Calculated properties

compound; space group; case; functional; remark; result
rhombohedral Al₄C₃; R3̄m, rhombohedral; +3% biaxial strain in the (0001) plane; r²SCAN; -; mh* (harmonic average over directions) 0.681 m_e
NaMoCs₂F₆; Fm3̄m, cubic; -; r²SCAN; doubtful; mh* (harmonic average over directions) 8.721 m_e
SnSi4C5; R3m; -1.6% uniaxial strain along [0001]; PBE; -; "mh* (harmonic average over directions) 0.632 m_e; strain-induced change in total energy 4.469 meV/atom; σ (uniaxial, tension positive) -7.664 GPa"
AsAlO₃; R3m, rhombohedral; at 4.5 GPa; PBE; -; mh* (harmonic average over directions) 1.413 m_e
Ge2N2O; Cmc21; -1.5% uniaxial strain along [001]; vdW-DF-C09; -; "mh* (harmonic average over directions) 1.666 m_e; strain-induced change in total energy 1.966 meV/atom; σ (uniaxial, tension positive) -3.148 GPa"
Ga2AlN3; P3m1; -1.2% uniaxial strain along [11-20]; LDA; -; "mh* (harmonic average over directions) 0.635 m_e; strain-induced change in total energy 1.560 meV/atom; σ (uniaxial, tension positive) -3.852 GPa"
1:2 ordered perovskite Nb₂MgBa₃O₉; -; -; PBEsol; doubtful; mh* (harmonic average over directions) 1.233 m_e
ordered YSc₀.₅In₀.₅N₂; I4̄m2, tetragonal; +3% biaxial strain in the (001) plane; PBE; doubtful; mh* (harmonic average over directions) 0.344 m_e